crystal; symmetry; theory; remark; highest Γ-point phonon frequency [cm⁻¹]
CrTaN₂; P6̄m2; MACE-MPA-0 (machine-learned potential); without LO-TO splitting; 487
In₃Al₂As₃Bi₂; R3m; PET-OMat-S (machine-learned potential); without LO-TO splitting; 329